DFT results

Hf2Zr2NbO10 in R-3m by MACE-MPA-0 (machine-learned potential) (remark: without LO-TO splitting) -> maximum zone-center phonon frequency (no LO-TO splitting) 605 1/cm
tetragonal tin monoxide by r2SCAN+rVV10 (remark: doubtful: it includes the strain energy of another functional's geometry) -> energy relative to the Cmc21 phase -150.2 meV atom⁻¹